When a Si dangling bond (backed by three Si, a centre of the Pb family) with added S near the interface of SiO2/Si(001) interface (model 3) (0.9 Å on the silicon side of interface no. 1) is calculated with r²SCAN (remark: one site in one model; a lower structure may be missing; the passivant also bonds to other atoms; its rebonding leaves an atom further out short of a bond; the same calculation in HSE06 missed its lab check), the defect level (+1/0) above E_V of silicon is 0.03 eV. We ran HSE on HfSiO4/Si(001) interface with a nearby oxygen vacancy (interface 2 (lower Si (001) face vs. HfSiO4), 0.7 Å into a-HfSiO4, site with bonds to 2 Hf and 1 Si) (remark: one site in one model; a metastable level; not converged with the cell's size; a lower structure may be missing; this method missed its lab check) and found that its defect level (+2/+1) above E_V of silicon is 0.15 eV, its E_C − E_t (+2/+1, Si) is 0.98 eV, its (+2/+1) charge transition level above the VBM of amorphous HfSiO4 is 3.47 eV and its conduction band minimum of amorphous HfSiO4 minus the (+2/+1) charge transition level is 2.43 eV.